zinc-blende GaAs [F-43m], pair made of a N substitutional on As and a vacant As site (NAs–VAs), total magnetic moment 0 μB for q = +1 and 1 μB for q = 0; hybrid DFT (HSE06) (remark: one charge is never the lowest (negative U); such values missed their lab check); luminescence band width at 0 K for capture of a hole by the defect with charge 0: 0.17 eV
diamond cubic Si, pair made of substitutional Sn and substitutional Zn (SnSi–ZnSi), total magnetic moment 0 μB for q = 0 and 1 μB for q = -1; DFT (r2SCAN) (remark: such values missed their lab check); emission FWHM at 0 K for electron capture in charge state 0: 0.10 eV; luminescence band width at 0 K for capture of a hole by the defect with charge -1: 0.07 eV
corundum (Al2O3), pair made of a C substitutional on O and a vacant O site (CO–VO), total magnetic moment 1 μB for q = +3 and 0 μB for q = +2; hybrid DFT (HSE06) (remark: it has rearranged away from the named sites; one charge is never the lowest (negative U); such values missed their lab check); emission FWHM at 0 K for electron capture in charge state +3: 0.80 eV
monoclinic HfO2 [P21/c], Ti on Hf's site next to interstitial H, net spin 0 μB at charge +1 and 1 μB at charge 0, in a metastable form at charge +1; hybrid DFT (HSE06) (remark: the host also self-traps holes; such values missed their lab check); luminescence band width at 0 K for capture of a hole by the defect with charge 0: 0.55 eV